At the DD-RSH-CAM level, a S dopant on an As site in ordered AlSb₀.₅As₀.₅ (P4̄m2, no. 115) (ordered alloy) (remark: a further charge may be stable; this method missed its lab check) shows a highest stable charge of 1 e and a lowest stable charge of 0.00 e.
According to r²SCAN+rVV10, the reaction La-O + NH3 → La-NH2 + H-O of one molecule with one La-O bond in amorphous La2Hf2O7 (at one 2.43 Å bond picked for a low transition state, with the attacked La bonded to 5 O, and the leaving O to 1 Hf and 2 La at angles of 118° and 129° to the bond, at the transition state) (remark: a learned potential made the glass; other bonds change too; the attacked bond doesn't fully break) has a Bader charge of the attacked La of 2.13 e, a Bader charge of the leaving O of -1.33 e, a Bader charge of the molecule's N of -1.39 e and a Bader charge of the transferred H of 0.55 e.
At the HSE06 level, a Si dopant on a Ge site neighboring a Ga dopant on a Ge site in argutite (germanium oxide) (lowest-energy configuration for each charge state) (remark: not checked against measurements) shows a relaxation volume (charge +1, Fermi level at the valence band top) of 0.8 Å³ and a relaxation volume (charge +1, Fermi level at the conduction band bottom) of 9.3 Å³.
According to r²SCAN ΔSCF on HSE06 geometries, an O atom (bonded to 3 Al at 1.76 to 1.84 Å; 2.2 Å from the defect's centre; 2.8 Å into the amorphous Al2O3 from the interface) at an O vacancy (charge +2; 4.4 Å into the amorphous Al2O3 from the interface) in a stack of a-Al₂O₃/β-Ga₂O₃(2̄01) (remark: atoms' shifts narrowly missed their lab check; one small model of the interface; the glass has partly ordered) has a core-level O 1s binding-energy shift (relative to the same atom without the defect) of 2.29 eV.
According to RPBE ΔSCF on r²SCAN+rVV10 geometries, an O atom (bonded to C; one of 6 alike) of intact adsorbed dicobalt hexacarbonyl tert-butylacetylene on pristine Cu(111) (adsorbate coverage of 0.67 per nm²) (remark: its lab check passed, but had no case like this; partly dissociated, with a bond stretched by over 18%) has a core-level O 1s binding energy (from the Fermi level, calibrated to one measured line) of 531.59 eV.
At the LDA level, layered hexagonal (held flat) AlN with Y on 8.33% of the cation sites (clamped to the wurtzite phase's (0001) plane at +1% biaxial strain, one quasi-random Al44Y4N48 cell) (remark: not checked against measurements) shows a lattice constant a of 3.181 Å and a lattice constant c of 4.402 Å.
According to ωB97X-D3(BJ), the gas-phase insertion AlH(CH3)2 + SiHCl → Al(SiH2Cl)(CH3)2 has a Hirshfeld charge on the Al in the product of 0.51 e and a Hirshfeld charge on the Si in the product of 0.15 e.
According to ωB97X-D3(BJ), the gas-phase reaction Mo(CH₂CHCH₂)₄ + HCOOH → Mo(CH₂CHCH₂)₃(HCOO) + CH₃CHCH₂ has a Mo-C distance (reacting bond in the first reactant) of 2.29 Å, a Mo-C Mayer bond order (reacting bond in the first reactant) of 1.93, a Hirshfeld charge on the Mo in the first reactant of 0.48 e, a H-O distance (reacting bond in the second reactant) of 0.97 Å and a H-O Mayer bond order (reacting bond in the second reactant) of 0.95.
At the HSE06 level, P on Si's site with added H near the interface of Si3N4 on Si(001) (9.3 Å into the Si from interface 1) (remark: one site in one model; the passivant doesn't stay bonded at the defect; its depth differs with its charge; not checked against measurements) shows a binding energy (positive if bound) relative to a free H atom (Fermi level at mid-gap of Si) of 1.05 eV and a binding energy (positive if bound) relative to a free H atom (Fermi level at the CBM of Si) of 1.61 eV.
According to r²SCAN+rVV10, cation-codoped polar orthorhombic HfO₂ containing Ba (3.12% of cation sites) and W (3.12% of cation sites) (zero external stress, single Hf₃₀BaWO₆₄ SQS cell, concerted ferroelectric switching by O migration across the cation layers via Pbcm) has a mean travel of the anions relative to the cations of 0.696 Å and an effective charge of an anion over its travel of -2.05 e.
At the ωB97X-D3(BJ) level, the gas-phase abstraction Co(EtCp)2 + CH3 → Co(cyclo[C(CHCH3)CHCHCHCH])(EtCp) + CH4 shows a Hirshfeld charge on the Co in the first product of 0.22 e, a C-H distance (new bond in the second product) of 1.10 Å, a C-H Mayer bond order (new bond in the second product) of 1.00 and a Hirshfeld charge on the C in the second product of -0.17 e.
At the harmonic transition-state theory on rev-vdW-DF2 level, the reaction AlH2(EtCp)* → AlH2* + (EtCp)* on Al-terminated Ni2Al3(10-11) (remark: this method missed its lab check on barriers) shows a log10 of the backward rate constant in s⁻¹ (300 °C, per site at unit coverages) of 4.9 and a log10 of the reaction probability per collision from the gas (300 °C) of 0.0.
At the rev-vdW-DF2//r²SCAN+rVV10 level, the reaction Al-N-H* + SiH2Cl2 → Al-N-SiH2Cl* + HCl (next cycle's ligand exchange; following N-H* + AlMe3 → N-AlMe2* + CH4 and then N-AlMe2* + NH3 → N-AlMe(NH2)* + CH4 and then N-AlMe(NH2)* + NH3 → N-Al(NH2)2* + CH4; the grafted Al is bonded to one N and two NH2 of the surface) on β-Si3N4(0001) with 6.0 NH2 and 6.0 NH per nm² (1.50 nm² cell) (remark: r2SCAN+rVV10 missed its lab check on barriers) shows an activation barrier (from the adsorbed state) of 0.47 eV, a transition-state energy (relative to the separated reactants) of -0.82 eV, a reverse barrier (from the adsorbed products) of 0.03 eV and an overall barrier (largest rise from any state to a later one, desorption included) of 1.19 eV.
According to r²SCAN ΔSCF on r²SCAN+rVV10 geometries, a surface Ge atom (bonded to H and 2 Ge, and to C of the adsorbate; 0.1 Å above the adsorbate-free surface's top heavy atom) beside reacted InMe3 (split into C2H6In (on Ge) and CH3 (on Ge)) on Ge(100)-(2×1), with one H on each dimer atom (coverage 0.78 per nm²) (remark: its lab check passed, but had no case like this; a 3p hole stands in for the 3d one; other products may be lower) has a core-level Ge 3d5/2 binding energy (from the vacuum level of the adsorbate-free surface, calibrated to one measured line) of 34.10 eV, a core-level Ge 3d5/2 binding-energy shift (relative to the substrate's own line) of 0.44 eV, an initial-state part of the Ge 3d5/2 shift (relative to the substrate's own line) of 0.05 eV and a final-state (screening) part of the Ge 3d5/2 shift (relative to the substrate's own line) of 0.39 eV.
According to r²SCAN on HSE06 geometries, a Ti dopant on a Hf site neighboring a N dopant on an O site in HfSiO₄ (hafnium orthosilicate) (I4₁/amd, no. 141) (charge 0, spin 1/2, about Cs symmetry, nucleus: O with 1 Si at 1.64 Å, 1 Ti at 2.02 Å and 1 Hf at 2.30 Å, 2.91 Å from the atom with the most spin, mean of 2 alike) (remark: in a test radical the isotropic part was over 25% off the all-electron value) has an isotropic ¹⁷O hyperfine coupling a of -4.68 MHz and an axial ¹⁷O hyperfine coupling b (A∥ = a + 2b) of -2.97 MHz.
According to r²SCAN on HSE06 geometries, a Tc dopant on a Sn site in cassiterite (stannic oxide) (charge 0, spin 3/2, about D2h symmetry, nucleus: O with 1 Tc at 2.02 Å and 2 Sn at 2.07 Å, 2.02 Å from the atom with the most spin, mean of 4 alike) (remark: in a test radical the isotropic part was over 25% off the all-electron value) has an isotropic ¹⁷O hyperfine coupling a of -2.84 MHz and an axial ¹⁷O hyperfine coupling b (A∥ = a + 2b) of -2.94 MHz.
At the DLPNO-CCSD(T)/CBS//B3LYP-D4 plus ωB97M-V/SMD solvation level, the aqueous cleavage of the Si-Sb bond of SiF3-SbH2 (a cluster model of antimony-doped silicon) by water (extra explicit H2O: 3, medium: pure water, mechanism: associative) (remark: this method missed its lab check) shows a Gibbs energy of the product complex relative to the separated reactants (25 °C) of -57.1 kJ/mol.
According to r²SCAN+rVV10, layered hexagonal (held flat) AlN with Ca on 8.33% of the cation sites and Hf on 8.33% of the cation sites (clamped to the wurtzite phase's (0001) plane at +2% biaxial strain, one quasi-random Al40Ca4Hf4N48 cell) has a volume per cation site of 20.51 Å³, a c/a ratio of 1.358 and a mean in-plane stress (positive if tensile) of -15.8 GPa.
At the r²SCAN+rVV10 level, the band of the antisymmetric deformation of CH3 bonded to three Ru (2 modes per cell) at the reacting site after the step OMe* → O* + CH3* (earlier: OMe is adsorbed alone) on bare Ru(0001) surface (cell area 1.0 nm²) (remark: not checked against measurements; the product may have lower forms) shows an infrared intensity (per cell, field normal to the surface) of 0.0 km/mol.
According to BEEF-vdW on rescaled rev-vdW-DF2 geometries, atomic Cl on the Si-terminated C49-TiSi2(021) surface (axes a < c < b, 1.2 Cl atoms/nm², most stable site) (remark: the same calculation in rev-vdW-DF2 missed its lab check on pure metals; the real surface would probably be partly covered by its own adatoms) has an adsorption energy (Cl taken from gaseous HCl minus ½ H2, negative if exothermic) of -1.27 eV.
According to HSE06, a Mn dopant on a Si site in Si₂N₂O (disilicon dinitride oxide) (Cmc2₁, no. 36) (spin magnetic moments of 4 and 5 μB in charge states -1 and -2, respectively) (remark: such energies were too low in their lab check) has a vertical emission energy if radiative (electron capture at charge -1) of 1.74 eV, a vertical photoionization energy (electron release from charge -2) of 3.87 eV, a vertical emission energy if radiative (hole capture at charge -2) of 2.73 eV and a vertical photoionization energy (hole release from charge -1) of 4.85 eV.
According to r²SCAN+rVV10, a single Cr adatom on bare CoSi2(111), ending in a Si-Co-Si trilayer (remark: this method missed its lab check on metal adatoms; functionals disagree on its spin) has an adsorption energy from the free atom (negative if bound) of -4.149 eV.
According to HSE06 ΔSCF on r²SCAN+rVV10 geometries, an S atom (in F3S, which has no bond to the surface; bonded to 3 F) of reacted SF6 (split into F3S (with no bond to the surface), F (on In), F (on As) and F (on Ga)) on bare In0.5Ga0.5As(110) (coverage 0.69 per nm²) (remark: not checked against measurements; the alloy is an ordered stand-in; other products may be lower; less sure, as electrons probably drifted into a level that the hole pulls down; a charge-transfer final state, so the main line may lie higher) has a core-level S 2p3/2 binding-energy shift (relative to S bonded to 6 F in gaseous SF6) of -5.26 eV.
According to HSE06-D3(BJ)//r²SCAN+rVV10, the reaction ZrH3* + F* + SiH4(g) → ZrH4* + SiH3F(g) at a top Zr atom (originally bonded to 6 F; already out on the surface, 6.4 Å from its lattice site) on fluorinated (1̄11)-oriented slab of monoclinic ZrO₂ with 18.0 × 10¹⁴ fluorine atoms per cm² (with surface reconstruction, 1.33 nm² surface cell) (remark: not checked against measurements; includes a rearrangement of the surface; the surface has many rebuilt forms, and lower ones may exist; the surface is metastable, as it has a lower form) has a reaction energy of the ligand's uptake of 0.91 eV.
At the HSE06-D3//r²SCAN+rVV10 level, adsorption of ZrCl₄ on InP(100)-(2×2) with P–P dimers, each bonded to one H (intact molecule, surface coverage 0.72 nm^-2) (remark: not checked against measurements) shows an adsorption energy (negative if bound) of -1.58 eV.
At the r²SCAN molecular dynamics level, the recoil ejection of Al from the surface of surface obtained by adding 8.9 O atoms per nm² to bare Al(110) (outward normal kick, Al site with 2 Al-Al and 4 Al-O bonds to the surface, 0.49 Å down from the uppermost atom, 0.90 nm² surface cell at 0 K) (remark: not checked against measurements) shows an outward kinetic energy left to the Al once it has escaped (estimated after a recoil of 15.51 eV) of 1.25 eV and an outward kinetic energy left to the Al once it has escaped (estimated after a recoil of 18.77 eV) of 4.86 eV.
At the r²SCAN-D4//ωB97X-D3(BJ) level, the gas-phase ligand exchange Hf(N(CH3)2)3Cp + SiH2Cl2 → Hf(N(CH3)2)2CpCl + SiH2ClN(CH3)2 (remark: not checked against measurements) shows a reaction enthalpy at 298 K of -93.8 kJ/mol.
According to rev-vdW-DF2, the band of the symmetric C-H stretch of CH2 bonded to C and Zn (one mode per cell) at the reacting site after the step O-SiMe3* + ZnEt2 → O-ZnEt* + SiMe3Et (earlier: SiMe3(NMe2) binds at O-H and loses NMe2 as HNMe2) on hydroxylated α-Al₂O₃(0001) (15.3 bridging OH/nm²) (cell area 1.4 nm²) (remark: such values missed their lab check in r2SCAN+rVV10; the product may have lower forms) has a harmonic wavenumber of 2928 cm-1.
At the r²SCAN-D4/SMD//B3LYP-D4 with no outer waters level, the aqueous conversion of [Co(C2H6NO)(H2O)4]²⁺ (octahedral, singlet, ligand bound by 1 alcohol O and 1 amine N) to [Co(C2H7NO)(OH)(H2O)3]²⁺ (octahedral, quintet, ligand bound by 1 alcohol OH and 1 amine N, protonated at coordinated alcohol O) (balanced by liquid water; ligand, in any protonation state: ethanolamine) (remark: not checked against measurements) shows a standard Gibbs energy change at 25 °C of 35.6 kJ/mol.
At the rev-vdW-DF2 level, the band of the O-H stretch of OH bonded to Al and Zn (one mode per cell) at the reacting site after the step O-AlCl2* + H2O → O-AlCl(OH)* + HCl (earlier: AlCl3 monomer binds at O-H and loses Cl as HCl) on amorphous InGaZnO₄ with a surface OH density of 6.9 nm⁻² (cell area 1.2 nm²) (remark: not checked against measurements; one small patch, and a learned potential made the glass; the product may have lower forms) shows an infrared intensity (per cell, field normal to the surface) of 0.5 km/mol.
According to r²SCAN+rVV10//rev-vdW-DF2, CH₃ on Cp-covered CoSi(100) (mixed Co/Si termination, initially 1.9 Cp ligands per nm²) (surface cell area 1.56 nm²) (remark: the same calculation in rev-vdW-DF2 missed its lab check on clean surfaces; the slab's lower magnetic state isn't used; the clean surface's cell may differ in width) has a change in adsorption energy from the clean surface (positive if weaker) of 0.06 eV.
According to rev-vdW-DF2, an ordered monolayer of the alkyne C12H5F17 (R-C≡CH → RCC* + ½ H2, R = 1H,1H,2H,2H-perfluorodecyl) on pristine Ir(111) (surface density 3.14 molecules per nm², 2 in each cell) (remark: this kind of calculation missed its lab check) has a monolayer thickness (from the uncoated surface's top atom to the molecules', not counting H) of 12.9 Å.